When Nb₃Co₂In₃ in P6̄2m is calculated with BLYP, the net magnetization is 0.2 Bohr magnetons per atom. We ran PBEsol+SOC on Fe₃PtNi₂ in P3m1 and found that its net magnetization is 1.6 Bohr magnetons per atom.